Computed values

According to HSE06+D3, BaLi4As2 [R-3m, No. 166] has a theoretical smallest direct gap of 1.83 eV, a theoretical band-gap energy (incl. SOC) of 1.06 eV, a D_calc of 3.96 g/cm3 and a decomposition energy (negative if stable) of -6 meV/atom.
At the hybrid DFT (HSE06) level, Al2MgCaLi2N4 [P21, No. 4] shows a theoretical smallest direct gap of 4.37 eV.